MACE-MPA-0 (machine-learned potential) predicts that KLaTiBiO6 (F-43m) (remark: without LO-TO splitting) has a highest zone-center phonon frequency of 745 cm-1.

SevenNet-0+D3(BJ) (machine-learned potential) predicts that NaBiHf2O6 (P4/mmm) has a lowest optical phonon at the zone centre (negative if imaginary) of -161.9 cm⁻¹.

MACE-MPA-0 (machine-learned potential) predicts that CdRhPtBi (F-43m) has an elastic constant C11 of 105.2 GPa, an elastic constant C12 of 115.7 GPa and an elastic constant C44 of 29.15 GPa.

DFT-PBEsol predicts that ordered Mo0.5W0.5O3 (P4/mmm) (+1% biaxial strain in the (001) plane) has an energy relative to the unstrained cell of 5.588 meV/atom and a mean in-plane stress, positive in tension of 6.264 GPa.

HSE06@PBE gives Ba2HfZrO6 (Fm-3m) a theoretical smallest direct gap of 5.200 eV.

DFT-PBEsol predicts that MgNi2-type TiCo2 (-2% uniaxial strain along [0001]) has a lattice constant a of 4.667 Å, a lattice constant c of 14.81 Å, a density of 7.883 g/cm³, a mean distance to the nearest neighbour of 2.418 Å, a shortest distance from Ti to its first shell of neighbours of 2.666 Å and a longest distance from Ti to its first shell of neighbours of 2.852 Å. Measurements on unstrained TiCo2 (TiCo2(h), hexagonal, P63/mmc) find a = 4.72 Å.

DFT (r2SCAN) gives ordered Zr0.5Ti0.5O2 (P2/c) (+1% biaxial strain in the (010) plane) an energy relative to the unstrained cell of 1.566 meV/atom and a mean in-plane stress, positive in tension of 1.948 GPa.

DFT (LDA) predicts that ordered Ga0.2Al0.8P (Imm2) has a volume of 20.1 Å³/atom.

DFT-PBEsol gives ReO3-type WO3 (-3% uniaxial strain along [110]) an energy relative to the unstrained cell of 9.168 meV/atom and a uniaxial stress, positive in tension of -6.918 GPa.

DFT-PBE predicts that Tl3SbCl6 (Fm-3m) (at 3 GPa) has a lattice constant a of 10.86 Å, a density of 4.910 g/cm³, a mean distance to the nearest neighbour of 2.871 Å, a shortest distance from Tl to its first shell of neighbours of 2.833 Å, a longest distance from Tl to its first shell of neighbours of 3.842 Å and a change in volume of -11.58 %.

PBE+U gives TiGeO4 (Cmmm) (+1% biaxial strain in the (100) plane) an energy relative to the unstrained cell of 3.340 meV/atom and a mean in-plane stress, positive in tension of 5.015 GPa.

DFT (r2SCAN) predicts that HfSn2SiO8 (Pmmm) (+2% biaxial strain in the (001) plane, other dimensions held) has a mean distance to the nearest neighbour of 1.984 Å, a shortest distance from Hf to its first shell of neighbours of 2.044 Å and a longest distance from Hf to its first shell of neighbours of 2.046 Å.

PW91 predicts that fcc Ag has a density of states within about 0.2 eV of the Fermi level of 0.274 states/eV per atom and a mean Fermi velocity of 13.97 10⁵ m/s.

PET-OMat-S (machine-learned potential) predicts that ordered Ru2Ge0.5Sn0.5 (P-6) has a lowest optical phonon at the zone centre (negative if imaginary) of -49.65 cm⁻¹.

SevenNet-0 (machine-learned potential) gives Ba2TiPbO6 (P4/mmm) (at 5 GPa) a volume of 14.2 Å³/atom.

DFT-PBEsol gives Nb2W2As3P5 (Cm) (-1% uniaxial strain along [010]) a volume of 15.8 Å³/atom.

DFT-PBE gives Mn2Ir3Pt3B2 (P4mm) a density of states within about 0.2 eV of the Fermi level of 0.488 states/eV per atom, a spin polarisation near the Fermi level of 29.72 % and a largest spin moment on one atom of 4.281 μB.

PET-OMat-S (machine-learned potential) gives CSi9 (Imm2) (remark: without LO-TO splitting) a highest zone-center phonon frequency of 714 cm-1.

DFT (r2SCAN) predicts that ordered CoGe0.25Si0.75 (P21) (+3.6% uniaxial strain along [010], other dimensions held) has a density of states within about 0.4 eV of the Fermi level of 0.497 states/eV per atom, an energy relative to the unstrained cell of 14.71 meV/atom and a uniaxial stress, positive in tension of 10.88 GPa.

SCAN predicts that HfTaMoSi6 (P2) (remark: doubtful: it includes the strain energy of another functional's geometry) has a formation energy of -0.41 eV/atom.

LDA (VWN) predicts that Mn2OS (R-3m) (spins ferromagnetic) has a net magnetic moment of 1.97 μB/atom.

CHGNet 0.3.0 (machine-learned potential) predicts that ordered Ga0.25Al0.75N (P-4m2) (-2.4% biaxial strain in the (110) plane) (remark: without LO-TO splitting) has a highest zone-center phonon frequency of 741 cm-1.

mBJ gives Al2B2N3As (Pmm2) (at 4 GPa) a theoretical smallest direct gap of 1.419 eV.

DFT (r2SCAN) gives Cs2AgNiF6 (R-3m) a net magnetic moment of 0.10 μB/atom.